DFT results

formula	case	method	B-N distance (bond to the leaving group) [Å]	magnitude of the imaginary frequency [cm-1]
the second transition state in the aqueous cleavage of the B-N bond of B(NH2)2-NHB(NH2)2 (a cluster model of boron nitride) by OH⁻	3 further explicit waters, etchant at 1 mol/L, associative path; at this point: H transfer	B3LYP-D4/C-PCM	1.596	1075